Calculated properties

According to HSE06 on r2SCAN geometries, a Zn atom (bonded to 4 O at 1.87 to 2.29 Å) in amorphous indium gallium zinc oxide with an atomic ratio of In:Ga:Zn = 4:2:3 (defect-free, quenched sample 5) (remark: such values missed their lab check; a learned potential made the glass) has a ⁶⁷Zn quadrupole coupling constant (C_Q) of -37.6 MHz. According to r2SCAN, an O atom (bonded to 1 In and 4 Zn; 2.95 Å from the defect) at an O vacancy holding one H (charge +1; as H on metal; the missing O was bonded to 1 In and 3 Zn; nearest metals Zn at 2.0 Å, Zn at 2.0 Å, In at 2.4 Å, Zn at 2.4 Å and Zn at 3.2 Å) in amorphous indium-zinc oxide (1:3 In:Zn) (remark: such values missed their lab check; a learned potential made the glass) has an electric quadrupole coupling constant C_Q of the O-17 nucleus of 1.64 MHz and an asymmetry parameter of the nuclear quadrupole interaction of 0.86. At the PBE0-D3(BJ) on r2SCAN+rVV10 geometries level, one Kr atom in compacted SiO2 glass (at one cell's bottleneck, in a ring of 8 Si and 8 O atoms, centred 1.84 Å from the nearest atom of the undisturbed glass, closest contact Kr to O 2.57 Å) (remark: not checked against measurements; the glass is a bond-switching model) shows an overall permeation barrier along the optimal minimum-energy path (MEP) through the glass, referenced to the isolated gas species of 2.18 eV and an activation energy for diffusion, from the most stable site to the top of the easiest path through the glass of 2.35 eV. At the r2SCAN + harmonic transition-state theory level, an N dangling bond bonded to two Si, close to the interface of Si3N4 on (001) Si (0.4 Å into the Si from interface 1, total charge 0, reaction: N• + H2 → N-H + H) (remark: one path at one site in one model; the released atom ends up bonded, not free; the reactants have a lower arrangement; only H's modes are counted; no tunnelling; not checked against measurements) shows a forward-rate isotope ratio, H over D, at T = 125 °C of 2.1 and a forward-rate isotope ratio, H over D, at T = 400 °C of 1.9. At the r2SCAN+rVV10//rev-vdW-DF2 level, the surface reaction Ir(CH3CH(CH2)CH3)(CO)3(ads) + H(ads) → Ir(CO)3(ads) + CH3CH(CH3)CH3(ads) on Al/Ir-terminated IrAl(110) (remark: the same calculation in rev-vdW-DF2 missed its lab check) shows a transition-state energy relative to the separately adsorbed reactants of 1.23 eV. According to B3LYP-D4/C-PCM with 12 explicit outer waters, the aqueous [SnF(H2O)5]³⁺ ion (octahedral, singlet) has a mean bond length ⟨Sn–F⟩ of 1.974 Å, a d_avg(Sn–OH₂) of 2.090 Å, a no. of H-bonds donated to outer H₂O of 10 and a number of hydrogen bonds accepted from outer-sphere water molecules of 0.00. At the r2SCAN+rVV10 level, a nonpolar o-phase (Pbcn) HfO2 (111) film with 5 layers of metal ions and vacuum on both sides (indexed on a 4.9 × 5.7 × 5.2 Å cell, with 1 HF taken up on each face per 48 Å² cell) (remark: the same calculation in HSE06 missed its lab check; sensitive to the arrangement of H; the k-mesh can miss a band edge) shows an E_vac − E_VBM(bulk) averaged over both surfaces of 8.05 eV. According to r2SCAN+rVV10, one W atom on free-standing pristine monolayer 1H-WSe2, at 2% biaxial tension (where it lands) has a q_Bader(W) of 0.44 e, an atomic moment of tungsten by Hirshfeld analysis of 4.21 μ_B, a total magnetisation of 6 μ_B, a minimum W–Se separation of 2.56 Å and a closest W-W contact of 3.15 Å. According to HSE06, Hg on Ga's site in InGaZnO4 (P2/m) (with its cations ordered, net spin 1 μB at charge 0 and 0 μB at charge -1) has a transition level ε(0/-) measured from the VBM of 1.20 eV and a transition level ε(0/-) measured down from the CBM of 1.82 eV. At the rev-vdW-DF2 level, the step in which adsorbed ScCl3 and adsorbed H react to give adsorbed ScCl2 and adsorbed HCl on Al/Sc-terminated Al3Sc(111) (remark: this method missed its lab check; no saddle, and the path may rise further) shows a barrier along the proposed path, relative to the separately adsorbed reactants of 2.46 eV. At the r2SCAN with HSE06 band edges level, interstitial Ar (Ar_{i}) in cubic diamond (C) (remark: the carriers may be the host's own; a lower state may be missing) shows a zero-phonon line (ZPL) for electron capture at q = +1 of 3.74 eV, a reorganization energy for electron capture by the q = +1 defect of 0.19 eV, an average phonon energy for electron capture in charge state +1 of 119 meV, a lower bound on the electron–phonon coupling strength (Huang–Rhys S) for electron capture at defect charge +1 of 1.6, a classical barrier for nonradiative electron capture in the +1 charge state of 16.29 eV and an emission FWHM at 300 K for electron capture in charge state +1 of 0.36 eV. At the PBEsol level, B4 Al0.75Sc0.25N with 4.17% As occupancy of the anion site (stress-free, one quasi-random Al36Sc12N46As2 cell) shows a √(C33^D/ρ) of 9.00 km/s. At the r2SCAN+rVV10 level, a free-standing (101) film of 2 cation layers cut from tetragonal (P42/nmc) Hf0.5Zr0.5O2 (indexed on a 3.6 × 3.6 × 5.2 Å cell, Hf and Zr in alternate planes, with 4 × (O replaced by 2 F) on each face per 45 Å² cell) (remark: not checked against measurements; the film left that phase as it relaxed, and what it became depends on the search; the phase may yet survive in DFT) shows a percentage change from bulk in the separation of cation layers 1 and 2 (labelled from the surface inwards, mean of upper and lower faces) of 14.4 %. At the r2SCAN+rVV10 level, HfO2 (polar orthorhombic Pca2₁) doped with Mg on 3.12% of the cation sublattice and charge-balanced by vacancies on 1.56% of O sites (clamped to the polar phase's (001) plane at +3% biaxial strain, in its own lowest orientation, one quasi-random Hf31MgO63 cell) (remark: not checked against measurements) shows a minimum pseudocubic lattice parameter of 4.933 Å, an intermediate edge length of the pseudocubic cell of 5.166 Å and a longest cell edge in the pseudocubic setting of 5.379 Å. According to ωB97X-D3(BJ), gaseous TaF5(CO)⁻ (doublet, anion of: carbonylpentafluorotantalum) has a maximum Hirshfeld net spin (α − β) at any one fluorine centre of 0.05 and an integrated spin density on the CO ligand (Hirshfeld partitioning) of 0.51. According to rev-vdW-DF2, Ta(HN(CH3)2)(N(CH3)2)3N adsorbed on N-terminated ε-TaN(10-11) (remark: this method missed its lab check) has a formation energy relative to Ta(s), CH4(g), NH3(g) and H2(g) of 1.83 eV. At the detailed balance with unit sticking on r2SCAN+rVV10//rev-vdW-DF2 level, cod adsorbed on Pt(111) (cod: 1,5-cyclooctadiene) (remark: the same calculation in rev-vdW-DF2 missed its lab check on binding energies) shows a log₁₀ of the desorption rate coefficient in s⁻¹ at 200 °C of -9.4, a log₁₀ of the desorption rate coefficient in s⁻¹ at 300 °C of -4.4 and a log₁₀ of the desorption rate coefficient in s⁻¹ at 400 °C of -0.9. According to rev-vdW-DF2, CNC(CH2)NC on Ru(0001) with 3.9 preadsorbed CN per nm² (1.02 nm² cell) (remark: this method missed its lab check on clean surfaces; the layer rearranges into a higher form than its reference, and a lower one may exist) has a formation energy relative to CH4(g), NH3(g) and H2(g) of 5.84 eV and a change in E_ads with respect to the pristine surface (positive = less strongly bound) of 0.59 eV. According to RPBE//r2SCAN+rVV10, the reaction Ge2H6(g) → GeH3* + GeH3* (dissociative adsorption; GeH3 goes to the Ge atom and GeH3 to the Si atom) at the two atoms of one dimer (bare Ge and bare Si) on otherwise H-terminated Ge(001)-(2×1) (2.56 nm² cell) (remark: not checked against measurements; other bonds change too; the product isn't quite the equation's) has an E_rxn (product vs. separated reactants) of -0.19 eV. According to r2SCAN-D4//ωB97X-D3(BJ), the gas-phase dissociative ionization e⁻ + GaMeEt → GaMe + C2H5⁺ + 2 e⁻ (remark: not checked against measurements) has a thermochemical threshold at 0 K of 9.49 eV. At the detailed balance with unit sticking on rev-vdW-DF2 level, BH3 on the (111) surface of nickel (remark: this method missed its lab check on binding energies) shows a log₁₀ of the desorption rate coefficient in s⁻¹ at 200 °C of -7.4, a log₁₀ of the desorption rate coefficient in s⁻¹ at 300 °C of -3.2 and a log₁₀ of the desorption rate coefficient in s⁻¹ at 400 °C of -0.3. According to scalar-relativistic CCSD(T), an isolated pair of neutral As and Sr atoms (lowest electronic state found, relative to the separate atoms) (remark: not checked against measurements) has an interaction energy at a separation of 1.5 Å of 22.73 eV, an interaction energy at a separation of 1.6 Å of 15.65 eV, an interaction energy at a separation of 1.8 Å of 7.381 eV, an interaction energy at a separation of 2 Å of 3.080 eV, an interaction energy at a separation of 2.2 Å of 0.970 eV and an interaction energy at a separation of 2.4 Å of -0.056 eV. According to HSE06 ΔSCF on r2SCAN+rVV10 geometries, a surface O atom (bonded to H and 2 Ti; donating an H bond to Br; level with the adsorbate-free surface's top heavy atom) beside reacted HBr (split into Br (on Ti) and H (on O)) on bare anatase TiO2(101) (coverage 0.86 per nm²) (remark: its lab check passed, but had no case like this; other products may be lower) has an O 1s binding energy (referenced to the vacuum level of the adsorbate-free surface, calibrated to one measured line) of 537.24 eV and an O 1s binding energy shift relative to the substrate peak of 1.59 eV. According to CCSD(T) with measured sublimation enthalpies, the reaction Ir(C2H4)2Cp(g) + 9 NH3(g) → Ir(s) + 9 HCN(g) + 31/2 H2(g) has a heat of reaction at 298 K (ΔH) of 14.35 eV. At the ωB97M-V//ωB97X-D3(BJ) level, gaseous Ta(NMe2)⁻ (anion of: (dimethylamido)tantalum) shows a ground-state multiplicity of 4. At the LAK on r2SCAN geometries level, an O atom (bonded to 1 Ga and 3 Zn; 2.89 Å from the defect) at interstitial H (charge -1; as H on metal; nearest metals Zn at 1.7 Å, Zn at 1.7 Å, Zn at 2.8 Å, Ga at 2.8 Å and Zn at 3.1 Å) in amorphous Ga-Zn oxide (Ga:Zn = 1:2) (remark: such values missed their lab check; a learned potential made the glass; usually not the lowest form at this charge) shows an electric quadrupole coupling constant C_Q of the O-17 nucleus of 3.23 MHz. At the PBEsol level, the band of the Si-H stretch of SiH bonded to three Si (2 modes per cell) at the reacting site before the step Si2H6(g) → SiH3* + SiH3* (at two bonded surface atoms (bare Ge and bare Ge)) on otherwise H-saturated Si(110) surface (1.3 nm² cell) (remark: not checked against measurements; rough, from few k-points) shows an IR band intensity per simulation cell (sum over both field directions parallel to the surface) of 160 km/mol. At the HSE06-D3(BJ)//r2SCAN+rVV10 level, the reaction C (second layer) + Ge (top layer) → C (top layer) + Ge (second layer) (direct exchange between the top two layers; the two bonded atoms swap places directly, with no adatom or vacancy to help) on chlorine-terminated Ge(001)-2×1 surface (2.56 nm² cell) (remark: not checked against measurements) shows a forward reaction barrier, Ea,fwd of 2.68 eV and an activation energy of the reverse reaction of 2.09 eV. At the ωB97M-V//ωB97X-D3(BJ) level, gaseous FeS2 (name: iron disulfide) (remark: the quintet is spin-contaminated, so the true gap may differ much; a ground state's spin is unsure; spin-contaminated) shows an electronic energy of the quintet relative to the triplet of 0.16 eV. According to HSE06 on r2SCAN geometries, an O atom (bonded to 1 In and 3 Zn at 1.91 to 2.34 Å) in amorphous indium gallium zinc oxide with an atomic ratio of In:Ga:Zn = 2:1:3 (defect-free, quenched sample 1) (remark: such values missed their lab check; a learned potential made the glass) has an electric quadrupole coupling constant C_Q of the O-17 nucleus of -2.48 MHz. According to HSE06 on r2SCAN geometries, molybdenum interstitial in hydrogenated silicon nitride glass (SiN:H), 20 at.% hydrogen (Fermi level at mid-gap) (remark: not checked against measurements; the glass is a bond-switching model; no lower charge was tried) has an energetically favoured charge state of 1 e. According to ωB97X-D3(BJ), the gas-phase protolysis SiF4 + HCl → SiClF3 + HF has an activation entropy at 298 K and 1 bar relative to the separated reactants on the singlet surface of -126.8 J/(mol K) and a zero-point energy correction to the activation enthalpy from separated reactants (singlet pathway) of 0.0 kJ mol⁻¹.